First-principles data

Cr2Rh2C, (10-11) film, about 9 Å thick (on the ordered crystal's own axes) by r2SCAN (remark: doubtful) → density of electronic states g(E) within roughly 0.2 eV on either side of the Fermi level 0.842 states/eV per atom, spin polarisation in the vicinity of the Fermi level 8.36 %, highest spin moment of any atom 2.318 μ_B
Au2Ge2La (space group P4/nmm) by PBEsol → density of electronic states g(E) within roughly 0.4 eV on either side of the Fermi level 0.354 states/eV per atom
Na2WO4 (space group Fd-3m), neutral Na vacancy, 28-atom cell by PBEsol → calculated largest gap near EF 4.959 eV, calculated gap between the highest occupied and lowest unoccupied levels 0.000 eV
Cu2GeS3 (space group Imm2), point defect I_S (next to 2 Cu and 2 Ge), 1/15 substitution by r2SCAN → a 3.904 Å, unit-cell edge length b 11.15 Å, c-axis lattice parameter 5.238 Å, average nearest-neighbor distance at the 4-coordinate dopant site 2.732 Å, change in cell volume per atom 3.787 %
rock-salt CTi (space group Fm-3m) by HSE06 → density of electronic states g(E) within roughly 0.4 eV on either side of the Fermi level 0.088 states/eV per atom
Ac2H2SSe (space group C2/m) by CAM-B3LYP → calculated band gap 6.49 eV
Cu2FeNi (space group P4mm), (110)-oriented surface, 7.1 Å thick film by r2SCAN → density of electronic states g(E) within roughly 0.2 eV on either side of the Fermi level 0.651 states/eV per atom, spin polarisation in the vicinity of the Fermi level -57.01 %, highest spin moment of any atom 3.177 μ_B
PtNi2Sn4 (space group R-3m), (10-11) surface, 10.7 Å film by HSE06 (remark: doubtful: it includes the strain energy of another functional's geometry) → surface energy γ 1.01 J/m2
C40 Si2Ta by r2SCAN → formation energy from the elements -0.46 eV per atom; vs lab value: formation enthalpy -28.5 kcal/mol, or -0.412 eV/atom (hexagonal, 298 K)
Au2Nb (space group P6/mmm), (11-20)-oriented surface, 9.2 Å thick film by HSE06 → workfunction 4.97 eV
MgNbTi2 (space group P4/mmm) by PBEsol → lowest Γ-point phonon frequency excluding acoustic modes (imaginary reported as negative) 156.8 cm⁻¹
Ba2Ge6Sr (space group Immm), point defect Ta_Sr, 1/4 substitution by WC → density of electronic states g(E) within roughly 0.4 eV on either side of the Fermi level 0.288 states/eV per atom
AsP6Sb (space group R3) by HSE06 → calculated band gap 1.37 eV
BaGe4Pd6 (space group P-6m2), neutral point defect V_Ge (10-fold site), supercell size: 33 atoms by r2SCAN → mean radial shift ⟨Δr⟩ of the defect's first neighbours (negative if inward) -0.013 Å, maximum atomic displacement in the host lattice 0.250 Å
O4TaZr (space group P-1), point defect Ti_Zr, 1/6 substitution by r2SCAN → spin polarisation in the vicinity of the Fermi level 3.38 %
Hg2MgSe3 (space group Cm) by LC-ωPBE → calculated band gap 5.51 eV
S3Sc2Y (space group P-3m1), (10-10)-oriented surface, 9.6 Å thick film by LDA → workfunction 3.85 eV
Mo5Ir4Rh (space group P4/mmm), (110) surface, 3.9 Å film by HSE06 → calculated band gap 0.00 eV
MoS8Ti2W (space group Pmm2), neutral point defect V_S (next to 2 Ti and 1 W), supercell size: 24 atoms by LDA → density of electronic states g(E) within roughly 0.4 eV on either side of the Fermi level 0.476 states/eV per atom
ordered ZnSe0.5Te0.5 (space group P3m1), point defect Bi_Te (site 4 of 4), 1/12 substitution by SevenNet-0 (machine-learned potential) → energy of substitution 1.24 eV
B2PSb (space group R3m), (11-20)-oriented surface, 10.4 Å thick film by HSE06 → EA 4.39 eV
CdC4N2H4Cl2 (space group C2/m), (100)-oriented surface, 17.3 Å thick film by HSE06 → IP 7.33 eV
Al3CuNi2 (space group P4/mmm), (110)-oriented surface, 6.1 Å thick film by HSE03 → workfunction 4.74 eV
Ca2Mg6Y (space group P6/mmm), (11-20)-oriented surface, 13.6 Å thick film by r2SCAN+SOC → workfunction 3.67 eV
Zr2NiCu (space group P21/m), (010) surface, 8.3 Å film by vdW-DF-C09 (remark: doubtful: it includes the strain energy of another functional's geometry) → surface energy γ 2.40 J/m2
AlBi2GaO8 (space group Immm) by r2SCAN → atomic volume 11.5 Å^3/atom
PtPd3Te8 (space group P-3m1), Fe substituting for Pd (site 2 of 2), 1 in 9 by r2SCAN+rVV10 → density of electronic states g(E) within roughly 0.4 eV on either side of the Fermi level 0.445 states/eV per atom
InMnI3 (space group C2/m), (001) surface, 10.6 Å film by r2SCAN (remark: not the ground state) → highest spin moment of any atom 4.391 μ_B
Br5ClCsInPb (space group P1) by DD-PBE0 → calculated band gap 4.73 eV
Al2Y8Zn (space group P-1), point defect Sr_Y (next to 2 Al, 10 Y and 1 Zn), 1/24 substitution by PBEsol → density of electronic states g(E) within roughly 0.4 eV on either side of the Fermi level 1.056 states/eV per atom
AgCuHgGeTe4 (space group I-4), Ga substituting for Hg, 1 in 5 by r2SCAN+D3(BJ)-ATM+SOC (remark: doubtful: it includes the strain energy of another functional's geometry) → energy of substitution -0.02 eV
Cu2LaSi2Y (space group P-3m1) by PET-OMat-S (machine-learned potential) → formation energy from the elements -0.66 eV per atom